Calculated properties

With WC, we obtain for CoIr3 (Pm-3m) a N(E) within ~0.2 eV of E$_F$ of 1.422 states/eV per atom and an average v$_F$ of 4.027 10⁵ m/s. Calculations on Co$_2$Pt$_7$ (Fmmm, orthorhombic) with r²SCAN yield a N(E) within ~0.2 eV of E$_F$ of 0.787 states/eV per atom, a spin polarisation near the Fermi level of -27.22 %, a shear modulus (VRH average) of 92.25 GPa, a Hill Young's modulus E$_H$ of 245.6 GPa, a maximum local spin moment of 2.307 μB and a Poisson's ratio (Voigt–Reuss–Hill average) of 0.331.